Calculated properties

HSE03 run on Mo₃Nb₂Si₁₀(001) (space group Fmmm), 11.4 Å thick film finished: N(E) within ~0.2 eV of EF = 0.311 states/eV per atom
HSE06 run on BiCd₂Ag₃O₆(010) (space group C2/m), 10.1 Å thick film (remark: doubtful: this k-mesh is coarse for a metal) finished: ionization potential = 5.7 eV
PBEsol run on WFe2Ni (space group I-4m2) finished: net magnetization = 0.7 μB/atom
rev-vdW-DF2 run on IrPS3Se (space group C2/m), sheet, 2 layers finished: ionization potential = 5.8 eV